At the CHGNet 0.3.0 (machine-learned potential) level, a (110)-oriented In2NAs surface in Pmc2_1, #26 (slab thickness = 6.7 Å) shows an E_surf of 0.20 J/m².